Calculated properties

We ran MACE-MPA-0+D3(BJ) (machine-learned potential) on Ge incorporated on the Sn sublattice (next to 5 Se and 1 Te) in ordered SnSe1.5Te0.5 (Pm) (on 1 of 8 sublattice sites) and found that its substitution energy is 0.72 eV. When the FeScSi (100) surface (P4/nmm) (7.8 Å thick film) is calculated with HSE06 (remark: doubtful: it includes the strain energy of another functional's geometry), the surface energy is 1.58 J/m2. We ran HISS on the Zn2Cu4Y (100) surface (I4/mmm) (12.7 Å thick film) (remark: doubtful: it includes the strain energy of another functional's geometry) and found that its surface energy is 1.38 J/m2. We ran PBEsol on the SnSi3C2Ge2 (110) surface (Fmm2) (12.3 Å thick film) and found that its ionization energy is 4.69 eV. When the MoNbTi (11-20) surface (P3m1) (8.9 Å thick film) is calculated with optB88-vdW (remark: doubtful: it includes the strain energy of another functional's geometry), the surface energy is 2.39 J/m2. We ran PBEsol on S incorporated on the O sublattice (site 2 of 3) in MnSr2Ge2O7 (P-421m) (on 1 of 28 sublattice sites) and found that its substitution energy is 2.10 eV. When the (010) surface of Mg2Cd2S3Se (Cm) (10.3 Å film) is calculated with PBEsol, the ionization energy is 6.08 eV. When a slab model of the (100) surface of Ga2AuPdCa (thickness ≈ 8 Å, indices referred to the ordered cell, Cu substituted for the outermost Au) is calculated with r²SCAN, the work function is 3.74 eV. When In3MgSr (I-4m2) is calculated with HSE06, the density of states within about 0.4 eV of the Fermi level is 0.223 states/eV per atom. When a neutral N vacancy defect in GaHf3N (Cmcm) (cell size N_atoms = 30) is calculated with r²SCAN, the mean outward shift of the defect site's first shell of neighbours is 0.035 Å and the largest shift of a host atom is 0.103 Å. We ran evGW0@r²SCAN on Pd substituting for Co in Rb2RhCo2S4 (Fmmm) (1 in 8) and found that its calculated widest gap near the Fermi level is 0.569 eV and its calculated gap between filled and empty levels is 0.569 eV. We ran PET-OMAD-S (machine-learned potential) on Cd incorporated on the Sb sublattice in AlHf4C2Sb (P-6m2) (on 1 of 4 sublattice sites) and found that its substitution energy is 0.30 eV. When KSr2RuO5 (Immm) is calculated with HISS (remark: not the ground state), the largest spin moment on one atom is 1.934 μB. We ran rVV10 on Pt substituting for Te in hexagonal GaTe (P63/mmc) (1 in 16) and found that its substitution energy is 1.12 eV. When V2MgO5 (Cmcm) is calculated with PBEsol+DMFT, the calculated band gap is 1.25 eV. When the AlWO4 (110) surface (C2/m) (9.7 Å thick film) is calculated with r²SCAN, the surface energy is 1.62 J/m2. We ran r²SCAN on Cd2Hg3S3Se2 (Imm2) (remark: doubtful: the gap is so narrow that the bands may be inverted) and found that its hole mass (harmonic mean over directions) is 0.083 m_e. We ran SevenNet-l3i5 (machine-learned potential) on Ga2Ta4N (Pbam) and found that its volume is 15.9 Å³/atom. We ran optB88-vdW on the neutral Ca self-interstitial in La3CaTe4 (Cmmm) (cell size N_atoms = 32) and found that its density of states within about 0.4 eV of the Fermi level is 0.542 states/eV per atom. When Cr4N (Fdd2) is calculated with PBEsol, the volume is 10.2 Å³/atom. When Al3PtTa2 (R-3m) is calculated with HSE12, the density of states within about 0.4 eV of the Fermi level is 0.330 states/eV per atom. We ran SevenNet-l3i5+D3(BJ) (machine-learned potential) on P incorporated on the O sublattice (site 1 of 14) in La2Si2O7 (P1) (on 1 of 28 sublattice sites) and found that its substitution energy is 6.25 eV. We ran r²SCAN on a neutral Sn vacancy defect (site 1 of 5) in ordered Sn0.5Ge0.4Si0.1 (Cm) (30-atom supercell, referenced to the pure elements) and found that its defect formation energy is 2.13 eV. When a neutral Co-on-Nb antisite defect in CoNb4As (P4/mcc) (24-atom supercell, referenced to the pure elements) is calculated with HSE06 (remark: doubtful: it includes the strain energy of another functional's geometry), the defect formation energy is 2.66 eV.